Crystal & System & Method & Remark & Quadrupole coupling C_Q of ¹⁷O [MHz] \\
\hline
amorphous form of InGaZnO$_4$ & O atom (bonded to 2 In and 1 Ga; 2.18 Å from the defect) at interstitial H (charge -1; as a hydroxyl; nearest metals In at 2.5 Å, Ga at 2.6 Å, Ga at 2.7 Å, In at 2.8 Å and Ga at 2.9 Å) & LAK on r2SCAN geometries & such values missed their lab check; a learned potential made the glass; metals trap two of the electrons, and in HSE06 such forms are almost never as stable as charge +1 & 4.97 \\